When aluminum sulfide (Al2S3) [R-3c] is calculated with PBEsol, the net magnetization is 0.00 Bohr magnetons per atom.

We ran r²SCAN on Ru3Si [P4/mmm] and found that its net magnetization is 0.00 Bohr magnetons per atom.

When LuHfCo4 [F-43m] is calculated with r²SCAN, the net magnetization is 0.68 Bohr magnetons per atom.

We ran r²SCAN+U on Cu3SnO5 [C2/c] (remark: the magnetic order is undecided) and found that its net magnetization is 0.00 Bohr magnetons per atom.

When NiTiY [P4/nmm] is calculated with r²SCAN, the net magnetization is 0.00 Bohr magnetons per atom.

When ZrTaV2Se6 [Pmc21] is calculated with r²SCAN+rVV10, the net magnetization is 0.00 Bohr magnetons per atom.

We ran r²SCAN+rVV10 on Be4P2Te [P42/nmc] and found that its net magnetization is 0.00 Bohr magnetons per atom.

When MgO2V [P2/c] is calculated with r²SCAN, the net magnetization is 0.00 Bohr magnetons per atom.

When FeB-type manganese monoboride [Pnma] is calculated with r²SCAN, the net magnetization is 1.04 Bohr magnetons per atom. Measurements on it find a saturation moment per atom of 0.96 μB (0 K).

When Al3FeMnSi [P42/mnm] is calculated with r²SCAN, the net magnetization is 0.00 Bohr magnetons per atom.

When GeOSn [Cmcm] is calculated with r²SCAN+rVV10, the net magnetization is 0.00 Bohr magnetons per atom.

We ran r²SCAN on Cu2Sb-type manganese aluminum germanide and found that its net magnetization is 0.80 Bohr magnetons per atom. Measurements on it find a saturation moment per atom of 0.567 μB (Cu2Sb type, spontaneous moment).

We ran r²SCAN on Zr2SiN4 [P-4m2] and found that its net magnetization is 0.00 Bohr magnetons per atom.

When Mn3ScSi [Fm-3m] is calculated with r²SCAN, the net magnetization is 0.01 Bohr magnetons per atom.

When Cu3Ge4MgO12 [Pmma] is calculated with r²SCAN+U, the net magnetization is 0.00 Bohr magnetons per atom.

We ran r²SCAN+rVV10 on lead diselenide (PbSe2) [Pa-3] and found that its net magnetization is 0.00 Bohr magnetons per atom.

When CrTa18Nb4VS16 [Pm] is calculated with r²SCAN+rVV10 (remark: the magnetic order is undecided), the net magnetization is 0.02 Bohr magnetons per atom.

We ran r²SCAN on B5C2 [P21/c] and found that its net magnetization is 0.00 Bohr magnetons per atom.

We ran r²SCAN+U on NiGaO3 [P-1] and found that its net magnetization is 0.00 Bohr magnetons per atom.

We ran r²SCAN on VO2F [Cc] and found that its net magnetization is 0.00 Bohr magnetons per atom.

When GeTa2Te6 [P21/c] is calculated with r²SCAN+rVV10, the net magnetization is 0.00 Bohr magnetons per atom.

When Ag2GeMgS4 [Pmn21] is calculated with r²SCAN, the net magnetization is 0.00 Bohr magnetons per atom.

We ran r²SCAN+rVV10 on CuFeKrNiS4 [P1] (remark: the magnetic order is undecided) and found that its net magnetization is 0.12 Bohr magnetons per atom.

When As3In4K [P-3m1] is calculated with r²SCAN+rVV10, the net magnetization is 0.00 Bohr magnetons per atom.

We ran r²SCAN+rVV10 on Cr2SrTe4 [Imma] and found that its net magnetization is 0.86 Bohr magnetons per atom.

When Ag2O5RuSc [P-1] is calculated with r²SCAN, the net magnetization is 0.00 Bohr magnetons per atom.

When IrNi2O5 [C2/m] is calculated with r²SCAN+U, the net magnetization is 0.00 Bohr magnetons per atom.

We ran r²SCAN on LiFe2Ga4 [I4/mmm] and found that its net magnetization is 0.00 Bohr magnetons per atom.

We ran r²SCAN+U on Cu5MnFe4In10O25 [Amm2] (remark: the magnetic order is undecided) and found that its net magnetization is 0.09 Bohr magnetons per atom.

We ran r²SCAN+D4 on As2Te3 [Cmc21] and found that its net magnetization is 0.00 Bohr magnetons per atom.

We ran r²SCAN on CoS6Sc2Sr [Cm] (remark: the magnetic order is undecided) and found that its net magnetization is 0.03 Bohr magnetons per atom.

We ran r²SCAN on GdMoO5 [P21/c] (remark: the magnetic order is undecided) and found that its net magnetization is 0.00 Bohr magnetons per atom.